Calculations on substitutional bromine on the sulfur site (Br_S) (site 2 of 3) in hexagonal BeY₃CrS₇ (P6₃) (1 of 14 replaced) with r²SCAN (remark: not the ground state) yield a cell parameter a of 9.651 Å, a c-axis length of 6.087 Å, an avg. dopant–NN distance (2 neighbors) of 2.783 Å and a relative variation of the volume per atom of 2.180 %.
Calculations on tetragonal Fe₁₃Sn₂Ge (P4/mmm) with r²SCAN yield a density of states within about 0.4 eV of the Fermi energy of 0.610 states/eV per atom, a spin polarization around the Fermi energy of -44.71 %, a largest local spin magnetic moment μ_spin of 2.838 μ_B and a mixing enthalpy with respect to Pm3̄m Fe₁₃Ge₃ and Pm3̄m Fe₁₃Sn₃ of 7.784 meV per atom.